Ni2Se3 (P-31c) by DFT (r2SCAN) -> atomic volume 18 Å^3/atom
Ga₃Pd₁₂V (P4/mmm) by DFT (r2SCAN) -> atomic volume 15 Å^3/atom
AgICl (C2/m) by r²SCAN+rVV10 -> atomic volume 28 Å^3/atom
AgLiI₂ (P3m1) by r²SCAN+rVV10 -> atomic volume 33 Å^3/atom